Relaxed structures from a DFT study of interstitial O near the interface of amorphous HfO2 on amorphous InGaZn4O7

They can include metastable forms and reference structures, such as a clean host or a free molecule. Learned potentials proposed many of the starting structures, and made any amorphous part.

A periodic cell (Ga11Hf40In11O158Zn44), relaxed in r2SCAN:
264
Lattice="11 0 0 0 11 0 0 0 26.5684" pbc="T T T"
O 4.448 8.622 0.208
O 0.009 7.123 0.558
O 3.048 6.434 0.683
O 6.924 9.007 0.757
In 1.47 2.506 0.858
O 9.761 9.496 0.864
Zn 0.188 10.782 1.048
Zn 7.335 7.087 1.071
O 6.291 5.45 1.225
Zn 5.859 1.829 1.448
Zn 2.823 8.316 1.394
O 1.889 9.955 1.434
O 1.311 4.475 1.484
In 8.06 10.582 1.523
O 5.184 10.979 1.524
O 10.838 1.56 2.024
Zn 4.479 5.731 1.964
Zn 3.331 0.024 2.178
Zn 10.171 7.916 2.17
O 7.771 1.504 2.264
Zn 5.694 9.182 2.324
O 2.603 1.829 2.489
O 5.277 3.348 2.517
O 8.915 4.132 2.678
Zn 6.932 4.324 2.68
Ga 9.292 2.369 2.777
O 8.421 7.251 2.751
O 5.179 7.409 2.816
Zn 1.442 5.175 3.231
O 3.83 7.966 3.156
O 7.105 10.014 3.524
O 3.413 5.391 3.649
Zn 0.959 1.802 3.721
O 0.087 6.513 3.674
In 3.687 3.18 3.782
O 10.202 9.178 3.91
In 9.015 5.708 4.116
O 3.925 10.664 4.059
Zn 5.769 0.176 4.369
Zn 8.156 8.646 4.373
O 9.91 1.872 4.517
O 1.661 3.502 4.452
O 7.071 4.855 4.606
Zn 10.079 10.937 4.736
Ga 3.444 6.932 4.802
Ga 0.302 7.968 4.808
O 2.079 8.36 4.751
O 5.037 2.053 5.012
O 1.216 0.297 5.11
Ga 2.701 10.037 5.202
Zn 6.355 3.353 5.486
O 8.216 7.194 5.647
O 4.929 7.319 5.836
Zn 0.983 4.662 5.919
O 9.999 4.959 5.871
Zn 6.468 6.14 6.04
Zn 9.52 3.061 6.107
O 8.875 10.406 6.145
O 2.333 6.062 6.287
O 5.986 10.825 6.371
O 0.009 7.912 6.62
Zn 4.645 1.284 6.745
Ga 1.144 1.354 6.654
O 7.737 2.418 6.748
Zn 5.32 8.969 6.767
O 0.409 2.993 6.944
O 5.319 4.489 6.87
O 3.291 9.532 6.919
Ga 7.651 0.5 6.952
In 9.401 6.57 7.334
O 2.824 1.161 7.403
Zn 10.151 9.572 7.408
Zn 3.708 5.31 7.517
Zn 1.92 7.664 7.584
O 0.087 0.295 7.732
O 7.594 5.524 7.978
In 6.557 3.652 8.414
O 6.32 8.349 8.367
O 5.211 2.01 8.484
Ga 2.64 10.475 8.482
Zn 0.615 3.894 8.73
O 10.662 5.582 8.733
O 7.668 0.275 8.765
O 9.358 8.389 8.784
O 2.58 4.157 8.888
O 3.445 6.909 8.851
O 1.43 9.1 8.854
Zn 3.302 2.368 9.195
Ga 0.219 0.935 9.461
Zn 4.604 8.361 9.465
Zn 5.72 0.557 9.634
In 6.713 6.468 9.611
O 4.174 10.258 9.611
O 2.025 0.788 9.842
O 10.654 2.607 9.826
In 7.673 9.352 9.825
O 5.315 4.903 10.015
In 10.918 8.947 10.332
Zn 8.246 1.363 10.437
O 7.347 3.131 10.405
O 10.082 10.888 10.4
In 3.261 5.517 10.456
Ga 10.258 5.925 10.468
O 8.408 6.129 10.885
O 6.025 8 10.872
O 4.063 2.11 11.028
O 6.878 -0.001 11.11
O 0.521 7.113 11.086
Zn 5.556 3.37 11.358
O 8.916 8.878 11.522
In 3.314 10.992 11.535
Zn 8.395 4.274 11.641
O 10.395 4.562 11.726
Zn 10.752 2.64 11.784
O 1.569 9.801 11.929
O 2.264 4.599 12.078
O 3.695 6.895 12.1
Zn 2.053 7.964 12.181
O 9.065 1.611 12.3
Zn 9.396 10.641 12.261
Zn 2.733 2.674 12.391
Zn 8.288 7.387 12.56
Ga 5.15 7.951 12.595
O 4.695 9.744 12.598
O 1.008 1.829 12.969
Zn 6.364 10.786 12.958
Zn 0.544 5.464 13.067
O 5.13 4.021 13.159
O 6.537 7.022 13.426
O 3.702 0.951 13.453
O 8.168 4.112 13.566
Zn 3.469 5.131 13.607
Zn 1.042 10.869 13.693
O 6.534 1.623 13.79
O 1.387 7.122 13.786
Ga 8.264 2.283 13.879
O 9.552 6.665 13.879
O 10.207 9.977 13.88
Zn 6.468 5.082 13.99
Zn 10.743 8.128 14.333
O 7.16 9.587 14.281
O 2.942 3.217 14.389
O 10.928 4.274 14.631
Zn 4.072 10.27 14.604
Hf 4.796 2.243 14.674
O 4.516 8.206 14.72
O 2.184 9.726 14.882
Hf 1.129 2.697 14.982
O 9.327 1.532 15.182
Hf 9.281 5.261 15.345
O 3.11 5.76 15.432
Hf 2.58 7.717 15.429
Hf 8.741 10.327 15.368
Hf 6.506 7.842 15.532
O 0.986 0.858 15.598
O 7.267 5.892 15.616
O 4.757 0.691 16.014
O 5.11 3.772 16.027
O 8.472 8.344 16.106
O 8.207 3.754 16.231
O 0.647 7.955 16.161
O 7.527 0.475 16.52
O 10.243 10.007 16.625
O 1.84 3.312 16.805
Hf 1.31 10.28 16.866
O 5.384 6.572 17.017
O 5.874 9.107 17.003
Hf 3.396 4.629 17.11
O 9.828 6.029 17.125
Hf 8.738 2.059 17.227
O 2.902 8.776 17.196
Hf 6.611 4.713 17.379
Hf 10.095 8.038 17.461
Hf 5.849 0.073 17.655
O 1.959 0.695 18.08
O 10.264 3.514 18.059
Hf 4.471 7.921 18.198
O 10.176 1.033 18.289
O 7.254 2.866 18.332
O 2.98 6.221 18.302
Hf 0.921 2.302 18.512
O 4.895 4.261 18.493
O 7.696 5.803 18.74
O 0.32 9.4 18.654
O 8.744 8.664 18.905
O 7.524 0.296 18.98
O 4.745 9.875 18.966
O 5.095 1.484 19.197
O 2.331 3.793 19.217
Hf 9.579 5.103 19.181
O 0.314 6.853 19.329
Hf 9.386 10.595 19.559
O 5.654 7.417 19.827
Hf 4.198 3.22 20.083
Hf 1.869 5.668 20.079
Hf 7.23 1.978 20.308
Hf 7.676 7.684 20.295
O 8.669 3.634 20.373
Hf 1.083 8.753 20.368
O 0.654 1.991 20.52
O 2.791 7.572 20.583
O 2.407 10.298 20.554
Hf 4.364 10.964 20.551
O 10.971 4.669 20.731
O 9.01 1.112 20.832
O 9.012 6.405 20.923
O 5.915 3.403 21.092
O 10.902 10.334 21.06
O 3.346 1.658 21.193
O 3.602 5.005 21.175
O 8.377 9.506 21.277
O 6.185 0.502 21.408
Hf 10.03 2.732 21.565
Hf 4.705 7.379 21.662
Hf 1.597 0.694 21.838
O 4.719 9.441 21.889
O 10.979 7.987 22.076
O 6.726 7.984 22.158
O 1.438 5.956 22.307
Hf 10.258 5.889 22.451
O 7.884 2.522 22.634
O 5.762 5.874 22.623
Hf 6.597 10.041 22.714
Hf 9.897 9.856 22.845
O 10.862 1.159 22.941
Hf 6.577 4.067 22.938
O 1.794 3.301 22.995
O 1.696 9.718 23.021
Hf 3.021 4.723 23.145
O 10.335 3.938 23.195
O 8.304 5.486 23.404
O 3.591 7.265 23.361
Hf 1.564 7.713 23.484
O 8.3 10.88 23.548
O 4.666 3.484 23.624
O 2.354 1.008 23.794
O 8.843 8.275 23.795
Hf 7.135 7.061 24.083
O 5.749 0.568 24.198
Hf 0.583 2.475 24.479
O 10.988 6.714 24.485
O 6.021 8.858 24.497
Hf 7.793 1.519 24.624
O 10.818 9.645 24.726
Hf 4.072 1.89 24.834
O 7.224 3.576 24.921
Zn 9.179 4.156 24.891
O 2.509 5.691 24.88
Hf 1.867 10.431 25.021
O 9.574 2.104 25.093
O 5.628 6.108 25.232
O 2.202 8.409 25.308
Hf 3.972 7.182 25.494
O 2.432 2.903 25.616
Hf 9.869 8.082 25.647
O 3.697 0.022 25.744
O 0.023 4.111 25.74
O 8.234 6.939 25.886
Hf 5.604 10.195 26.024
O 0.831 0.883 26.052
Zn 5.968 4.365 26.212
O 7.298 0.43 26.285
O 5.155 2.571 26.344
Hf 1.139 5.636 26.411

A periodic cell (Ga11Hf40In11O158Zn44), relaxed in r2SCAN:
264
Lattice="11 0 0 0 11 0 0 0 26.5684" pbc="T T T"
O 4.361 8.61 0.078
O 2.927 6.445 0.609
O 10.922 7.127 0.565
In 1.424 2.542 0.82
O 6.708 8.945 0.934
O 9.646 9.498 0.862
Zn 0.056 10.814 1.017
Zn 7.297 7.094 1.091
O 1.84 10.017 1.19
O 6.141 5.534 1.335
Zn 2.766 8.369 1.325
Zn 5.888 1.8 1.435
O 1.24 4.495 1.444
O 5.141 10.987 1.494
In 7.919 10.486 1.613
Zn 4.394 6.047 1.944
Zn 3.273 0.068 2.046
O 10.834 1.568 2.01
Zn 10.105 7.971 2.184
O 7.772 1.424 2.33
O 2.594 1.862 2.43
Zn 5.403 9.157 2.482
O 5.441 3.226 2.645
O 8.94 4.134 2.558
Ga 9.275 2.364 2.742
Zn 6.951 4.394 2.715
O 8.382 7.188 2.766
O 4.061 7.829 2.792
Zn 1.432 5.164 3.185
O 3.416 5.417 3.568
O 0.131 6.54 3.646
O 6.952 9.933 3.575
Zn 0.956 1.813 3.708
In 3.708 3.204 3.694
O 10.297 9.247 3.798
O 3.932 10.591 3.932
In 9.177 5.642 4.072
Zn 7.723 8.356 4.344
Zn 5.72 0.235 4.374
O 1.701 3.518 4.405
O 9.916 1.883 4.489
Ga 3.401 7.066 4.5
O 2.078 8.416 4.546
Zn 9.984 10.927 4.641
O 7.322 4.686 4.664
Ga 0.287 8.026 4.766
O 5.982 7.234 4.916
O 4.956 2.061 5.043
O 1.277 0.334 5.089
Ga 2.711 10.055 5.136
Zn 6.35 3.292 5.443
O 8.551 7.147 5.598
O 4.777 7.781 5.577
Zn 1.109 4.665 5.907
O 10.146 4.936 5.869
Zn 9.566 3.074 6.081
Zn 6.811 5.963 6.143
O 2.439 6.116 6.199
O 8.947 10.515 6.194
O 6.013 10.918 6.382
Ga 1.198 1.334 6.65
O 0.156 7.995 6.602
Zn 4.658 1.344 6.797
O 7.774 2.458 6.778
O 0.473 2.969 6.932
O 5.415 4.552 6.854
Zn 5.315 9.154 6.887
O 3.249 9.546 6.88
Ga 7.688 0.556 6.979
In 9.59 6.582 7.326
Zn 10.184 9.593 7.379
O 2.861 1.173 7.454
Zn 3.752 5.315 7.453
Zn 2.027 7.706 7.535
O 0.258 0.219 7.782
O 7.709 5.54 7.967
O 6.342 8.352 8.327
In 6.624 3.659 8.415
O 5.255 2.053 8.514
Ga 2.627 10.486 8.493
Zn 0.674 3.876 8.705
O 7.679 0.285 8.784
O 10.758 5.581 8.75
O 3.539 6.9 8.793
O 9.413 8.399 8.762
O 2.64 4.17 8.853
O 1.552 9.037 8.945
Zn 3.332 2.378 9.218
Ga 0.263 0.94 9.487
Zn 4.625 8.368 9.487
In 6.766 6.483 9.583
O 4.209 10.27 9.58
Zn 5.735 0.587 9.672
O 10.695 2.615 9.817
In 7.711 9.365 9.817
O 2.062 0.799 9.891
O 5.382 4.917 10.005
In 10.954 8.951 10.322
O 7.391 3.136 10.41
In 3.317 5.527 10.423
O 10.103 10.894 10.397
Zn 8.271 1.363 10.457
Ga 10.3 5.92 10.474
O 6.085 8.02 10.844
O 8.446 6.128 10.867
O 4.11 2.115 11.038
O 6.907 0.004 11.126
O 0.525 7.122 11.113
Zn 5.594 3.386 11.359
O 8.945 8.88 11.508
In 3.334 10.986 11.54
Zn 8.425 4.284 11.646
O 10.426 4.559 11.731
Zn 10.773 2.64 11.784
O 1.58 9.813 11.944
O 3.725 6.947 12.013
O 2.317 4.61 12.057
Zn 2.073 7.973 12.166
O 9.092 1.61 12.312
Zn 9.423 10.636 12.265
Zn 2.756 2.673 12.383
Zn 8.318 7.392 12.548
Ga 5.183 7.959 12.571
O 4.726 9.747 12.582
O 1.032 1.83 12.963
Zn 6.385 10.794 12.972
Zn 0.569 5.468 13.068
O 5.147 4.027 13.16
O 6.561 7.03 13.406
O 3.725 0.942 13.456
O 8.182 4.112 13.563
Zn 3.476 5.099 13.624
Zn 1.053 10.866 13.696
O 6.55 1.629 13.802
O 1.417 7.12 13.773
Ga 8.282 2.282 13.888
O 9.566 6.664 13.874
O 10.215 9.97 13.889
Zn 6.481 5.094 13.98
Zn 10.763 8.121 14.335
O 7.173 9.589 14.293
O 2.951 3.205 14.382
O 10.938 4.271 14.624
Zn 4.083 10.263 14.602
Hf 4.808 2.24 14.684
O 4.53 8.202 14.704
O 2.195 9.719 14.881
Hf 1.135 2.689 14.982
O 9.335 1.531 15.196
Hf 9.282 5.254 15.333
O 3.114 5.75 15.434
Hf 2.594 7.71 15.421
Hf 8.757 10.317 15.39
Hf 6.519 7.849 15.531
O 0.995 0.85 15.595
O 7.266 5.895 15.606
O 4.764 0.688 16.018
O 5.101 3.768 16.038
O 8.479 8.34 16.12
O 8.195 3.752 16.223
O 0.658 7.924 16.154
O 7.538 0.463 16.543
O 10.268 9.984 16.634
O 1.837 3.305 16.802
Hf 1.326 10.269 16.867
O 5.38 6.571 17.011
O 5.88 9.104 17.012
Hf 3.383 4.633 17.128
O 9.814 6.013 17.11
Hf 8.731 2.067 17.235
O 2.915 8.775 17.182
Hf 6.602 4.716 17.375
Hf 10.123 8.012 17.48
Hf 5.845 0.073 17.67
O 1.955 0.687 18.087
O 10.249 3.504 18.064
Hf 4.475 7.923 18.191
O 10.158 1.017 18.294
O 7.242 2.87 18.336
O 2.968 6.231 18.315
Hf 0.908 2.291 18.514
O 4.886 4.272 18.5
O 0.371 9.361 18.647
O 7.686 5.819 18.735
O 8.764 8.661 18.92
O 7.492 0.296 19.007
O 4.724 9.88 18.97
O 5.081 1.489 19.205
O 2.312 3.797 19.207
Hf 9.571 5.107 19.178
O 0.245 6.799 19.282
Hf 9.35 10.604 19.578
O 5.625 7.408 19.831
Hf 4.18 3.222 20.085
Hf 1.822 5.664 20.081
Hf 7.204 1.994 20.329
Hf 7.657 7.675 20.284
O 8.647 3.636 20.384
Hf 1.073 8.785 20.395
O 0.631 1.978 20.511
O 2.733 7.554 20.627
O 2.393 10.309 20.615
Hf 4.353 10.969 20.566
O 10.944 4.656 20.731
O 8.979 1.125 20.846
O 8.969 6.39 20.938
O 5.885 3.421 21.105
O 10.867 10.339 21.057
O 3.336 1.667 21.2
O 3.545 4.973 21.201
O 8.337 9.514 21.284
O 6.159 0.515 21.43
Hf 10.022 2.741 21.558
Hf 4.681 7.363 21.672
Hf 1.58 0.729 21.881
O 4.721 9.43 21.878
O 6.71 7.959 22.148
O 10.949 7.968 22.057
O 1.386 5.915 22.312
Hf 10.194 5.891 22.479
O 7.821 2.524 22.668
O 5.719 5.875 22.656
Hf 6.613 10.014 22.69
O 10.809 1.137 22.947
O 1.68 3.171 22.893
Hf 9.905 9.864 22.87
Hf 6.513 4.054 22.982
Hf 2.89 4.607 23.126
O 1.562 9.719 23.056
O 10.278 3.937 23.199
O 8.255 5.47 23.448
O 3.567 7.345 23.368
Hf 1.531 7.692 23.464
O 4.59 3.463 23.62
O 8.28 10.875 23.558
O 2.339 0.962 23.828
O 8.841 8.246 23.771
Hf 7.099 7.069 24.092
O 5.711 0.602 24.239
Hf 0.498 2.451 24.487
O 10.938 6.71 24.484
O 6.08 8.895 24.487
Hf 7.73 1.488 24.648
O 2.425 5.677 24.803
O 10.729 9.705 24.792
Hf 4.04 1.877 24.864
Zn 9.106 4.131 24.899
O 7.144 3.558 24.979
O 9.512 2.098 25.11
Hf 1.813 10.411 25.093
O 5.593 6.102 25.262
O 2.084 8.367 25.306
Hf 3.897 7.133 25.445
O 2.369 2.94 25.548
O 10.959 4.108 25.726
Hf 9.823 8.101 25.653
O 3.661 0.032 25.775
O 8.16 7.005 25.911
O 0.769 0.923 26.041
Hf 5.549 10.178 26.04
O 7.272 0.373 26.322
Zn 5.883 4.39 26.278
O 5.058 2.613 26.41
Hf 1.056 5.665 26.366

A periodic cell (Ga11Hf40In11O158Zn44, net moment 2 μB), relaxed in r2SCAN:
264
Lattice="11 0 0 0 11 0 0 0 26.5684" pbc="T T T"
O 4.383 8.584 0.147
O 2.919 6.434 0.638
O 10.904 7.131 0.556
In 1.431 2.528 0.854
O 9.67 9.511 0.867
Zn 0.117 10.79 1.038
Zn 7.265 7.198 1.178
O 6.137 5.606 1.314
O 6.612 9.037 1.274
O 1.884 9.985 1.291
O 5.194 0.159 1.418
Zn 5.857 1.947 1.455
O 1.211 4.489 1.469
Zn 2.814 8.336 1.456
In 7.961 10.617 1.559
O 7.802 1.695 1.903
Zn 3.346 0.081 2.041
O 10.82 1.575 1.984
Zn 4.344 5.905 2.005
Zn 10.15 7.966 2.204
O 2.593 1.83 2.447
O 5.29 3.391 2.543
O 8.902 4.23 2.618
Ga 9.27 2.458 2.665
Zn 6.909 4.43 2.701
O 8.408 7.26 2.794
Zn 5.38 9.028 2.803
O 4.037 7.672 2.889
Zn 1.384 5.141 3.235
O 3.367 5.321 3.638
Zn 0.893 1.737 3.718
O 0.117 6.56 3.666
O 7.704 10.558 3.687
In 3.656 3.15 3.769
O 4.106 10.513 3.843
O 10.242 9.204 3.894
In 9.08 5.712 4.141
Zn 8.095 8.593 4.332
Zn 5.919 0.138 4.44
O 9.839 1.905 4.414
O 1.614 3.467 4.409
Zn 9.527 10.963 4.507
O 7.111 4.857 4.617
O 2.188 8.389 4.637
O 6.172 8.856 4.621
Ga 3.486 6.941 4.659
Ga 0.386 8.044 4.777
O 5.017 2.053 4.993
O 1.491 0.382 5.056
Ga 2.855 10.065 5.109
Zn 6.347 3.356 5.479
O 8.327 7.155 5.674
O 4.916 7.182 5.825
Zn 1.044 4.637 5.912
O 10.074 4.942 5.866
Zn 9.571 3.051 6.064
Zn 6.571 6.128 6.089
O 2.361 6.061 6.242
O 8.997 10.559 6.296
O 6.066 10.97 6.435
Ga 1.257 1.34 6.613
O 0.121 7.945 6.593
Zn 5.512 8.978 6.576
Zn 4.705 1.351 6.784
O 7.784 2.497 6.769
O 3.43 9.61 6.833
O 0.443 2.943 6.922
O 5.378 4.477 6.882
Ga 7.714 0.6 7.029
In 9.505 6.582 7.328
Zn 3.765 5.335 7.447
Zn 10.265 9.594 7.366
O 2.908 1.234 7.456
Zn 1.987 7.635 7.552
O 0.357 0.205 7.758
O 7.658 5.538 7.965
O 6.404 8.372 8.274
In 6.63 3.671 8.426
Ga 2.698 10.495 8.427
O 5.287 2.051 8.536
Zn 0.671 3.882 8.693
O 10.726 5.577 8.729
O 7.735 0.332 8.83
O 3.539 6.893 8.793
O 9.457 8.404 8.759
O 2.626 4.173 8.869
O 1.606 9.04 8.879
Zn 3.357 2.387 9.208
Zn 4.665 8.401 9.302
Ga 0.307 0.936 9.458
Zn 5.761 0.56 9.648
In 6.76 6.49 9.572
O 4.234 10.275 9.579
O 10.717 2.603 9.806
In 7.75 9.37 9.78
O 2.099 0.783 9.875
O 5.371 4.933 10.032
In 0.017 8.953 10.288
O 7.392 3.166 10.436
In 3.307 5.531 10.421
O 10.174 10.876 10.388
Zn 8.252 1.391 10.478
Ga 10.304 5.934 10.457
O 6.068 8.038 10.782
O 8.451 6.152 10.865
O 4.101 2.134 11.051
O 0.568 7.116 11.077
O 6.913 10.993 11.133
Zn 5.587 3.395 11.357
O 8.954 8.885 11.493
In 3.351 10.985 11.512
Zn 8.431 4.315 11.648
O 10.429 4.571 11.722
Zn 10.788 2.648 11.761
O 1.603 9.802 11.942
O 2.301 4.613 12.065
O 3.731 6.894 12.082
Zn 2.094 7.966 12.176
Zn 9.441 10.636 12.225
O 9.109 1.615 12.298
Zn 2.754 2.681 12.382
Zn 8.315 7.409 12.533
Ga 5.202 7.957 12.468
O 4.708 9.723 12.592
O 1.028 1.843 12.974
Zn 6.368 10.79 12.96
Zn 0.593 5.461 13.054
O 5.154 4.031 13.172
O 6.54 7.058 13.389
O 3.734 0.939 13.454
O 8.191 4.129 13.571
Zn 3.498 5.143 13.595
Zn 1.056 10.881 13.678
O 6.553 1.631 13.793
O 1.396 7.135 13.777
Ga 8.28 2.294 13.855
O 9.543 6.691 13.88
O 10.208 9.996 13.88
Zn 6.484 5.115 13.967
Zn 10.752 8.145 14.311
O 7.142 9.603 14.305
O 2.96 3.217 14.39
O 10.942 4.296 14.635
Zn 4.074 10.264 14.598
Hf 4.81 2.247 14.671
O 4.503 8.236 14.79
O 2.173 9.745 14.895
Hf 1.141 2.712 14.979
O 9.315 1.554 15.185
Hf 9.28 5.279 15.328
O 3.109 5.769 15.423
Hf 2.573 7.728 15.425
Hf 8.738 10.347 15.365
Hf 6.49 7.87 15.512
O 0.975 0.882 15.611
O 7.253 5.921 15.599
O 4.762 0.702 16.022
O 5.11 3.777 16.041
O 8.462 8.367 16.11
O 8.195 3.79 16.24
O 0.629 7.969 16.153
O 7.532 0.48 16.546
O 10.23 10.029 16.632
O 1.841 3.325 16.816
Hf 1.294 10.286 16.86
O 5.365 6.557 17.027
O 5.881 9.101 17.031
Hf 3.394 4.646 17.1
O 9.804 6.038 17.122
Hf 8.731 2.086 17.21
O 2.877 8.775 17.21
Hf 6.592 4.733 17.368
Hf 10.071 8.047 17.447
Hf 5.836 0.072 17.659
O 1.932 0.694 18.096
O 10.248 3.529 18.067
Hf 4.458 7.931 18.184
O 10.134 1.047 18.31
O 7.231 2.857 18.322
O 2.952 6.218 18.315
Hf 0.902 2.305 18.514
O 4.879 4.269 18.505
O 0.304 9.392 18.647
O 7.678 5.826 18.758
O 8.736 8.65 18.924
O 7.473 0.269 19.013
O 4.706 9.885 18.966
O 5.075 1.493 19.212
O 2.298 3.783 19.247
Hf 9.562 5.11 19.185
O 0.262 6.832 19.335
Hf 9.341 10.598 19.564
O 5.613 7.418 19.832
Hf 4.17 3.226 20.081
Hf 1.829 5.665 20.076
Hf 7.189 1.98 20.288
Hf 7.643 7.661 20.287
O 8.627 3.627 20.376
Hf 1.046 8.757 20.364
O 0.614 1.985 20.524
O 2.734 7.564 20.617
O 2.374 10.295 20.58
Hf 4.333 10.966 20.556
O 10.928 4.66 20.736
O 8.954 1.113 20.853
O 8.941 6.375 20.987
O 5.883 3.397 21.116
O 10.861 10.336 21.056
O 3.313 1.66 21.194
O 3.57 5.015 21.189
O 8.333 9.497 21.284
O 6.144 0.512 21.427
Hf 9.992 2.733 21.56
Hf 4.665 7.365 21.659
Hf 1.561 0.702 21.842
O 4.685 9.432 21.891
O 10.944 7.978 22.061
O 6.685 7.98 22.16
O 1.379 5.932 22.313
Hf 10.213 5.89 22.488
O 5.76 5.873 22.618
O 7.859 2.545 22.707
Hf 6.578 10.022 22.695
Hf 9.878 9.839 22.84
O 10.829 1.157 22.958
O 1.747 3.254 22.983
Hf 6.509 4.052 22.964
O 1.6 9.721 23.042
Hf 2.946 4.702 23.138
O 10.3 3.934 23.191
O 3.55 7.244 23.36
Hf 1.521 7.702 23.467
O 8.274 10.88 23.515
O 4.606 3.485 23.625
O 8.258 5.443 23.558
O 2.357 0.979 23.794
O 8.833 8.23 23.761
Hf 7.079 7.101 24.094
O 5.706 0.644 24.22
Hf 0.545 2.465 24.487
O 10.935 6.723 24.489
O 6.036 8.903 24.505
Hf 7.727 1.442 24.647
Hf 4.029 1.863 24.791
O 10.743 9.682 24.756
Zn 9.115 4.089 24.866
O 2.418 5.666 24.855
O 7.128 3.525 25.009
Hf 1.815 10.416 25.048
O 9.505 2.128 25.109
O 5.573 6.104 25.223
O 2.133 8.392 25.289
Hf 3.876 7.135 25.485
O 2.421 2.887 25.617
O 10.979 4.094 25.72
Hf 9.809 8.126 25.666
O 3.661 0.026 25.751
O 0.775 0.899 26.024
O 8.068 7.175 25.964
Hf 5.515 10.162 26.12
O 7.356 0.153 26.18
O 5.179 2.661 26.331
Zn 5.933 4.476 26.282
Hf 1.047 5.658 26.404
